Computed values

HSE06 on r2SCAN geometries gives interstitial F at the Ga core of the 90° Shockley partial in GaAs (F-43m) (Burgers vector 1/6⟨112⟩, line along ⟨110⟩, glide plane (111), core structure: glide set, with the double-period reconstruction, one defect per 16.0 Å of line) (remark: the same calculation in r2SCAN missed its lab check in Si; includes the potential of a charged line, which depends on the cell) a dislocation binding energy with the Fermi level at the middle of the band gap, positive if attractive, defect charge -1 in the bulk and +1 at the dislocation core of 1.73 eV. r2SCAN-D4//ωB97X-D3(BJ) predicts that the gas-phase reaction Si(CH3)2(N(CH3)2)(NH2) + NH3 = Si(CH3)(N(CH3)2)(NH2)2 + CH4 (remark: the same calculation in ωB97M-V missed its lab check on activation energies) has a H(TS) − H(separated reactants) at 298 K on the singlet (S = 0) surface of 180.9 kJ/mol. HSE06 on r2SCAN geometries predicts that an O atom (neighbours Zn at 1.86 Å (which has 4 O), Ga at 1.88 Å (4 O), Ga at 2.00 Å (5 O); 3.58 Å from the defect) at an O vacancy with one H 2.3 Å away (charge -1; as H on metal; the missing O was bonded to 2 In and 1 Ga; the metals nearest to the vacant site are Ga at 1.4 Å, In at 1.8 Å, In at 2.2 Å, Ga at 3.3 Å and Zn at 3.5 Å) in InGaZnO4 (amorphous, quench rate = 3 K/ps) (remark: such values missed their lab check; a learned potential made the glass; metals trap two of the electrons, and in HSE06 such forms are almost never as stable as charge +1) has an oxygen-17 quadrupolar coupling C_Q of 3.25 MHz and an EFG asymmetry parameter η of 0.28. G0W0@ωB97X-D3(BJ)//ωB97X-D3(BJ) gives gaseous CrO2Cl (name: chlorodioxochromium) (remark: not checked against measurements) an electron binding energy of occupied level 1, numbered downward from the highest with degenerate levels taken together of 11.3 eV, an electron binding energy of occupied level 2, numbered downward from the highest with degenerate levels taken together of 12.1 eV, an electron binding energy of occupied level 3, numbered downward from the highest with degenerate levels taken together of 12.2 eV, an electron binding energy of occupied level 4, numbered downward from the highest with degenerate levels taken together of 12.7 eV, an electron binding energy of occupied level 5, numbered downward from the highest with degenerate levels taken together of 12.8 eV and an electron binding energy of occupied level 6, numbered downward from the highest with degenerate levels taken together of 12.9 eV. transition-state theory on RPBE//r2SCAN+rVV10 gives the reaction O-H* + O-Mg(C5H5)* → (O)2Mg* + CpH (later ligand exchange; following O-H* + MgCp2 → O-Mg(C5H5)* + CpH; the grafted Mg is bonded to two O and one OH of the surface) on hydroxylated monoclinic HfO2(001) surface bearing 7.6 bridging OH per nm² (in-plane supercell area of 1.06 nm²) (remark: r2SCAN+rVV10 missed its lab check on barriers; the products lie above the transition state) a decimal log of the per-second rate constant for surmounting the reaction barrier at 100 °C of -2.0, a decimal log of the per-second rate constant for surmounting the reaction barrier at 200 °C of 1.0, a decimal log of the per-second rate constant for surmounting the reaction barrier at 300 °C of 3.0 and a decimal log of the per-second rate constant for surmounting the reaction barrier at 400 °C of 4.4. r2SCAN+rVV10 on rescaled r2SCAN geometries predicts that H trapped at a vacancy of N in Ta5N6 (P63/mcm) (H next to 4 Ta, including the vacancy's formation, H taken from H2 gas, removed N referred to the pure element) (remark: not checked against measurements; the real crystal is probably full of vacancies, unlike this ideal one) has an energy of solution ΔE_sol (ZPE not included) of 2.14 eV and a ΔE_sol (with r2SCAN ZPE correction) of 2.19 eV. binary-encounter-Bethe (BEB) theory on Hartree-Fock orbitals with an ωB97M-V threshold predicts that gaseous AsEt2 (name: diethylarsenic) (remark: this method missed its lab check) has a maximum total electron ionization cross section σ_max of 15.3 Å². LAK on r2SCAN geometries predicts that an In atom (bonded to 6 O; 3.89 Å from the defect) at interstitial H (charge +1; as a hydroxyl; nearest metals Zn at 2.5 Å, Zn at 2.5 Å, Zn at 2.5 Å, In at 2.7 Å and In at 2.8 Å) in amorphous In-Zn-O with In:Zn = 1:1 (remark: such values missed their lab check, which had only other elements; a learned potential made the glass; includes a lasting rearrangement of the glass) has a C_Q(¹¹⁵In) of -78 MHz. rev-vdW-DF2 predicts that solid Mn(C2H12B2N)2 (C2H12B2N has SMILES [BH3-][N+]([BH3-])(C)C) (molecular crystal, space group I-42d, 4 formula units per primitive cell) (remark: this method missed its lab check on differences between like compounds; probably too high, as the crystal has no thermal expansion or disorder) has a molar entropy of sublimation at T = 298 K and p = 1 bar of 198 J/(mol K). rev-vdW-DF2//r2SCAN+rVV10 predicts that the etch step (*N)2Si(OH)2 + H2O(g) + H2O(g) → (*N)Si(OH)3 + *NH + H2O(g) (H2O breaking the Si-N back bond, with a second H2O as the proton's relay; once the site has reacted with 1 H2O) on a-Si3N4 with 4.3 NH2/nm² and 4.3 NH/nm² (Si center, neighbors before reaction O (1.65 Å), O (1.66 Å), N (1.74 Å) and N (1.74 Å), scission of the 1.74 Å bond, 1.16 nm² cell) (remark: not checked against measurements; one patch of a glass that a learned potential made; one site of one small amorphous model; the surface is metastable, as it has a lower form) has a pre-reaction coadsorption energy of the two molecules (negative values indicate binding) of -1.11 eV and an energy of the separated products relative to the separated reactants for the best site found of -1.32 eV. PBEsol at r2SCAN's lattice predicts that the N_C-N_C associate in C (Fd-3m) (charge +1, D3d symmetry, atom: the other of the defect's two N, with 3 C as neighbours) has a highest local vibrational mode (LVM) frequency with only this atom allowed to move of 926 cm-1. r2SCAN+rVV10 on rescaled r2SCAN geometries gives interstitial F in Mo2C (Pbcn) (another low site, F next to 6 Mo and 5 C, 1.87 Å from the nearest ideal Mo site) (remark: not checked against measurements) an E − E_ref (no ZPE, ref. = most stable site in r2SCAN, with F adjacent to 3 Mo + 1 C) of 0.08 eV. HSE06 ΔSCF gives an O atom (bonded to 2 Si at 1.62 to 1.66 Å with an angle of 136°; 3.8 Å from the defect's centre; 0.2 Å into the amorphous SiO2 from the interface) at interstitial H (charge -1; 1.3 Å into the amorphous SiO2 from the interface) in a stack of SiO2 on Si(110) (remark: atoms' shifts narrowly missed their lab check; one small model of the interface) an O 1s core-level shift relative to the same atom in the defect-free structure of -0.24 eV. r2SCAN predicts that the As_Si-Mg_Si associate in 4H-SiC (P6_3mc) (lowest-energy configuration for each charge state) (remark: not checked against measurements) has a lowest principal value of the force dipole tensor at defect charge q = -1, Fermi level at the top of the valence band (positive when it dilates the crystal) of 12.5 eV, an intermediate principal value of the elastic dipole tensor (positive = expansive) for charge state -1, Fermi level at the VBM of 13.0 eV and a most positive principal value of the elastic dipole tensor for charge state -1, Fermi level pinned at the VBM (positive for an expansive defect) of 15.0 eV. ωB97M-V/SMD//B3LYP-D4 predicts that the intermediate in the aqueous oxidation of the Si-Si bond of SiH(OSiH3)2-SiH3 (a cluster model of silicon's native oxide) by H2O2 with NH3 (3 further explicit waters, etchant at 1 mol/L, its parts already together, multistep oxidation; at this point: adduct) has a Wiberg bond index (WBI) for the Si-Si bond to the departing group of 0.89, a q_IAO(central Si) of 1.19 e and an intrinsic atomic orbital (IAO) charge of the departing silicon of 0.30 e. rev-vdW-DF2 gives the band of the O-H stretch of hydrogen-bonded OH bonded to Si (the higher in wavenumber of 2 such; one mode per cell) at the reacting site after the step O-MoCl4* + H2O → O-MoCl3(OH)* + HCl (earlier: MoCl5 binds at O-H and loses Cl as HCl) on α-cristobalite SiO2(101) surface with 4.9 single silanol groups per nm² (in-plane cell area of 1.6 nm²) (remark: not checked against measurements; the product may have lower forms) an integrated IR absorption intensity per cell, polarised along the surface normal of 150 km/mol. PBE0-D3(BJ)//ωB97X-D3(BJ) predicts that the gas-phase reaction HfCp2Cl2 + cyclo[OSiH2OSiH2] → Hf(OSiH2OSiH2(cyclo[CHCHCHCHCH]))CpCl2 (second reactant: a molecular model of a siloxane ring of two Si; surface modeled: silica) (remark: not checked against measurements) has a H(TS) − H(separated reactants) at 298 K on the singlet (S = 0) surface of 49.8 kJ/mol. r2SCAN with semicore states predicts that an In atom (bonded to 5 O at 2.07 to 2.29 Å) in amorphous In-Zn-O with In:Zn = 5:1 (quenched sample no. 4, free of defects) (remark: such values missed their lab check, which had only other elements; a learned potential made the glass; the sign means little, as η is near 1) has a C_Q(¹¹⁵In) of -149 MHz. HISS gives one Si atom replacing C in the vicinity of the SiO2/4H-SiC(1-100) interface (2.1 Å inside the 4H-SiC as measured from interface 2, site with 4 bonds to Si) (remark: one site in one model; includes a wider rearrangement of the stack; its depth differs with its charge; the same calculation in HSE06 missed its lab check) an effective correlation energy U for defect charge q = +2 of 1.24 eV and an effective correlation energy U for defect charge q = +1 of -0.88 eV. LDA on r2SCAN+rVV10 geometries predicts that the Al(111)/Al0.67Sc0.33N(0001)/Mo(110) capacitor, listed top to bottom, with wurtzite Al0.67Sc0.33N, short-circuited (8 cation planes thick, ordered alloy with zigzag chains of the rarer cation, bcc Mo and fcc Al strained to fit the film, abrupt single-domain model, at the bottom electrode) (remark: the same calculation in r2SCAN+rVV10 missed its lab check; an electrode reconstructed; includes any change in the interface's bonding) has a ΔΦB for electrons (P away from electrode − P toward electrode) of -0.39 eV. rev-vdW-DF2//r2SCAN+rVV10 gives the removal of one surface atom as NH3(g) on initially bare AlN(10-10), after adsorbing 9.7 HCl per nm² (0.93 nm² cell) (remark: not checked against measurements; a rebuilt layer, which a real surface needn't reach; an upper bound) a minimum removal energy over the sites sampled, any ligands coming from the surface of 4.40 eV. DD-r2SCAN gives the Ca_Al-H_i associate in alpha-Al2O3 (lowest-energy configuration for each charge state) (remark: the supercell may bias an open shell's anisotropy; not checked against measurements) a lowest principal value of the force dipole tensor at defect charge q = +1, Fermi level at the top of the valence band (positive when it dilates the crystal) of 18.0 eV, an intermediate principal value of the elastic dipole tensor (positive = expansive) for charge state +1, Fermi level at the VBM of 25.2 eV and a most positive principal value of the elastic dipole tensor for charge state +1, Fermi level pinned at the VBM (positive for an expansive defect) of 30.4 eV. LAK on r2SCAN geometries predicts that an O atom (bonded to 1 In, 1 Ga and 2 Zn; 2.84 Å from the defect) at interstitial H (charge -1; as H on metal; nearest metals Zn at 1.7 Å, Ga at 1.9 Å, Zn at 2.4 Å, Ga at 2.5 Å and In at 3.4 Å) in a-InGaZnO (In:Ga:Zn = 1:2:1) (remark: such values missed their lab check; a learned potential made the glass; usually not the lowest form at this charge) has an oxygen-17 quadrupolar coupling C_Q of 3.36 MHz. HSE06 gives Zn_Zr in baddeleyite (ZrO2) (charge -1, spin 1/2, about C1 symmetry, nucleus: Zr with 7 O at 2.02 to 2.33 Å, 4.67 Å from the atom with the most spin) (remark: this charge is never the stable one; the isotropic part is numerically unsure by about 3 MHz; the isotropic part lacks core polarization) a ⁹¹Zr isotropic hyperfine coupling constant of -7.17 MHz.